At the PET-MAD-S 1.6 (machine-learned potential) level, a neutral Pt vacancy in Mg5Pt4Zn4 (space group P-1) (26-atom cell, from the pure elements) shows a formation energy of 2.01 eV.